When a surface O atom (bonded to H and Si, and to Hf of the adsorbate; level with the adsorbate-free surface's top heavy atom) beside the adsorbed product of the step O-Hf(OMe)3* + H2O → O-Hf(OH)(OMe)2* + MeOH (earlier: Hf(OMe)4 monomer binds at O-H and loses OMe as MeOH) on (101) face of alpha-cristobalite SiO2 carrying 4.9 hydroxyls per square nanometre as single silanols (adsorbed at an areal density of 0.61/nm²) is calculated with HSE06 ΔSCF on r2SCAN+rVV10 geometries (remark: its lab check passed, but had no case like this; the product may have lower forms), the O 1s BE (vs. E_vac of the adsorbate-free surface, one-point calibration to experiment) is 539.59 eV and the XPS chemical shift of O 1s from the substrate component is 1.64 eV.